First-principles data

Formula; Space group; System; Method; Result
Nb4AlC2As; P-6m2; neutral As on the Nb site (site 2 of 2), relative to the pure elements, supercell of 32 atoms; PET-MAD-S 1.6 (machine-learned potential); E_f 4.0 eV
LaHfCo10; Pmmm; neutral Co vacancy (site 3 of 5), simulation box of 24 atoms; r²SCAN; "average outward relaxation of the first-neighbor shell around the defect -0.030 Å; maximum host-atom displacement Δr_max 0.212 Å"
La4PtSeS2; P2/m; Se-site I, 1-in-4 replacement; r²SCAN; "a 7.438 Å; unit-cell parameter b 4.182 Å; lattice parameter c 7.496 Å; average distance from the dopant site to its 6 nearest neighbors 3.191 Å; per-atom volume change ΔV/V0 1.153 %"
2H-molybdenum diselenide; -; Mo-site Rh, 1-in-8 replacement; r²SCAN+D3(BJ); "net μ_spin per cell 3 μ_B; largest on-site spin moment 0.821 μ_B"